When O15Te3W2 (P2/c) is calculated with r2SCAN, the theoretical density is 6.86 g/cm3, the energy relative to competing phases is 13 meV atom⁻¹ and the cohesion energy is 4.74 eV/atom.

When BaCeNi2P2 (P-3m1) is calculated with r2SCAN, the theoretical density is 6.42 g/cm3, the energy relative to competing phases is 53 meV atom⁻¹, the cohesion energy is 4.77 eV/atom and the electronic DOS g(EF) is 0.47 per eV per atom.

When B2O9W2 (Pba2) is calculated with r2SCAN, the theoretical density is 4.50 g/cm3, the energy relative to competing phases is 49 meV atom⁻¹ and the cohesion energy is 6.50 eV/atom.

When B3CNb5 (Amm2) is calculated with r2SCAN, the theoretical density is 7.59 g/cm3, the energy relative to competing phases is 102 meV atom⁻¹, the cohesion energy is 7.15 eV/atom and the electronic DOS g(EF) is 0.38 per eV per atom.

We ran r2SCAN on GeHg3Sr (I4mm) and found that its theoretical density is 9.90 g/cm3, its cohesion energy is 1.73 eV/atom and its electronic DOS g(EF) is 0.313 per eV per atom.

When CuPbSSe2Y (Cmcm) is calculated with r2SCAN, the theoretical density is 6.58 g/cm3, the energy relative to competing phases is 12 meV atom⁻¹ and the cohesion energy is 4.37 eV/atom.

When IrRuSb2 (P21/m) is calculated with r2SCAN, the theoretical density is 11.89 g/cm3, the cohesion energy is 4.83 eV/atom and the electronic DOS g(EF) is 0.202 per eV per atom.

When GaAlW2O8 (Cm) is calculated with r2SCAN, the theoretical density is 8.07 g/cm3 and the cohesion energy is 6.20 eV/atom.

When AsHgO3 (R3) is calculated with r2SCAN, the theoretical density is 6.54 g/cm3 and the cohesion energy is 3.37 eV/atom.

We ran r2SCAN on LaLiSb2 (P21/m) and found that its theoretical density is 5.99 g/cm3 and its electronic DOS g(EF) is 0.123 per eV per atom.

When AsHgO6V (P3) is calculated with r2SCAN+rVV10, the theoretical density is 6.83 g/cm3, the energy relative to competing phases is 59 meV atom⁻¹ and the cohesion energy is 4.46 eV/atom.

We ran r2SCAN on CsRh3S6 (P-31m) and found that its theoretical density is 3.98 g/cm3, its energy relative to competing phases is 59 meV atom⁻¹, its cohesion energy is 4.13 eV/atom and its electronic DOS g(EF) is 0.88 per eV per atom.